Calculated properties

## SiOCH model surface of methylated a-SiO2 (2.8 Si-CH3/nm², 1.4 OH/nm²), reaction [C7H17NO2Si]H* + Ru(EtCp)2 → [C7H17NO2Si]Ru(EtCp)* + EtCpH (Ru(EtCp)2 = bis(ethylcyclopentadienyl)ruthenium) at a full inhibitor layer of (3-aminopropyl)triethoxysilane (bound by APTES + H* → SiC7H18NO2* + C2H6O; 0.7 per nm²), lateral cell area 1.45 nm², under 10 Pa of gas
transition-state theory on r2SCAN+rVV10 results
remark: not checked against measurements; an unconfirmed saddle; one patch of a glass that a learned potential made; the separated products may be too high; the slab may have a lower form; with estimated vibrations
log10(net TOF / s⁻¹) at 150 °C, without competing reactions: -22.3
log10(net TOF / s⁻¹) at 250 °C, without competing reactions: -17.2
log10(net TOF / s⁻¹) at 350 °C, without competing reactions: -13.8